{"formula": "Pd5CuSn2", "sg": "Pbam", "case": "neutral N in an interstitial position (N_{i}), 32 atoms/cell", "xc": "vdW-DF3-opt2", "density of states within about 0.4 eV of the Fermi energy [states/eV per atom]": 0.358}
{"formula": "ordered Ba0.5Sr0.5Se0.5Te0.5", "sg": "R3m", "case": "(11-20) surface, 9.3 Å thick layer", "xc": "HSE", "calculated band gap [eV]": 2.62}
{"formula": "Sr2Pd2Al", "sg": "Fdd2", "case": "(100) surface, 10.2 Å thick layer", "xc": "r²SCAN", "mean NN distance [angstrom]": 2.733, "height difference between the highest and lowest nuclei in the film [angstrom]": 9.783, "shortest interatomic distance [angstrom]": 2.452}
{"formula": "Ga2AlN2P", "sg": "P63mc", "case": "neutral Al vacancy, 36-atom cell, from the pure elements", "xc": "MACE-MPA-0 (machine-learned potential)", "formation enthalpy [eV]": 4.64}
{"formula": "SrGe2P2", "sg": "R-3m", "case": "sheet, 1 layer", "xc": "BEEF-vdW", "VBM depth below vacuum [eV]": 4.80}
{"formula": "Nb3S4", "sg": "P6_3/m", "case": "N substituting for S (NS) (6-fold site), 1-in-16 replacement", "xc": "GGA-PBEsol", "substitutional energy [eV]": 1.08}
{"formula": "La3Pd2CuIn3", "sg": "P-62m", "case": "(10-10) surface, 19.7 Å film", "xc": "PET-OMAD-S (machine-learned potential)", "surface energy per unit area [J/m2]": 1.04}
{"formula": "Ba3SrPt", "sg": "R-3m", "xc": "HISS", "density of states within about 0.4 eV of the Fermi energy [states/eV per atom]": 0.634}
{"formula": "CsLiMgS2", "sg": "C2/m", "case": "Te substituting for S (TeS) (5-fold site), 1-in-12 replacement", "xc": "r²SCAN", "lattice parameter a [angstrom]": 13.62, "length of lattice vector b [angstrom]": 4.168, "c [angstrom]": 10.53, "average nearest-neighbor distance at the 5-coordinate dopant site [angstrom]": 2.704, "lattice volume change on a per-atom basis [%]": 3.321}
{"formula": "MnFeCoPd", "sg": "P4mm", "xc": "r²SCAN", "remark": "doubtful: it relaxed to a cell whose proportions differ from the given one's by over 8%", "formation energy from the elements [eV/atom]": -0.10}
{"formula": "Sr2NbN3", "sg": "C2/c", "xc": "r²SCAN", "mean atomic volume [Å³/atom]": 17.7}
{"formula": "ordered PbS0.2Te0.8", "sg": "R-3m", "case": "(11-20) surface, 4.5 Å thick layer", "xc": "HSE", "surface energy per unit area [J/m2]": 0.17}
{"formula": "SrCaBi2O6", "sg": "R3", "xc": "HSE", "calculated band gap [eV]": 1.62}
{"formula": "Ba2SiSSe3", "sg": "P21/m", "xc": "GGA-PBEsol", "incompressibility [GPa]": 28}
{"formula": "Ag2IrF6", "sg": "P-31m", "case": "Pb substituting for Ag (PbAg), 1-in-6 replacement", "xc": "HSE", "density of states within about 0.4 eV of the Fermi energy [states/eV per atom]": 0.149, "electron spin polarization in an energy window around EF [%]": -100, "total magnetization of the cell [μ_B]": 2, "largest single-site spin moment (m_max) [μ_B]": 0.416}
{"formula": "ordered Sn0.125Ge0.125Si0.75", "sg": "Pmm2", "case": "neutral Si-site vacancy (VSi) (site 3 of 6), 32 atoms/cell", "xc": "DFT-LDA", "total magnetization of the cell [μ_B]": 0.001, "largest single-site spin moment (m_max) [μ_B]": 0.000}
{"formula": "In8Sn", "sg": "I4/mmm", "case": "(110) surface, 20.4 Å thick layer", "xc": "DFT-LDA", "calculated band gap [eV]": 0.00}
{"formula": "Mg3PdGa2Al3", "sg": "P31m", "case": "neutral Al vacancy, 27-atom cell", "xc": "WC", "density of states within about 0.4 eV of the Fermi energy [states/eV per atom]": 0.374}
{"formula": "AuAsTe", "sg": "Cm", "case": "(010) surface, 10.0 Å thick layer", "xc": "mBEEF", "density of states within about 0.2 eV of the Fermi energy [states/eV per atom]": 0.368}
{"formula": "CsRb2MgBr5", "sg": "Immm", "case": "(100) surface, 10.5 Å film", "xc": "EV93", "VBM depth below vacuum [eV]": 4.98}
{"formula": "CsRbHOCl", "sg": "Cm", "case": "(010) surface, 10.8 Å film", "xc": "r²SCAN", "height difference between the highest and lowest nuclei in the film [angstrom]": 9.108, "shortest interatomic distance [angstrom]": 0.961}
{"formula": "WSi7C8", "sg": "Pm", "case": "N substituting for C (NC) (site 2 of 8), 1-in-16 replacement", "xc": "GGA-PBEsol", "substitutional energy [eV]": -0.73}
{"formula": "NbPt2", "sg": "Immm", "case": "(110) surface, 9.1 Å thick layer", "xc": "HSE", "remark": "doubtful: it includes the strain energy of another functional's geometry", "surface energy per unit area [J/m2]": 2.02}
{"formula": "CSiO4", "sg": "P2_1", "case": "neutral O-site vacancy (VO) (site 3 of 4), 24-site supercell, all Δμ = 0 relative to the elemental phases", "xc": "PBEsol+D3(BJ)", "remark": "doubtful: it includes the strain energy of another functional's geometry", "formation enthalpy [eV]": 4.89}